compound & space group & theory & remark & formation energy [eV/atom] \\
\hline
FeCo3Ga4 & P4/mmm & r²SCAN & doubtful & -0.1 \\
monoclinic Y2H2Se3S & Pm & r²SCAN+D3(BJ) & - & -1.4 \\
hexagonal intermetallic LaIr3Zn2 & P6/mmm & BEEF-vdW & - & -0.5 \\
NbPb2CGe2 & I-4m2 & HSE & - & 1.0 \\
tetragonal intermetallic TaNbAgNi & P4mm & OFR2 & - & 0.1 \\
tetragonal Ba2H2BrI & P4mm & HSE & - & -1.5 \\
rhombohedral Rb4MgP2 (rubidium magnesium phosphide) & R-3m & r²SCAN & - & -0.4 \\
hexagonal intermetallic SrPd2Al3 & P6/mmm & HSE & - & -0.8 \\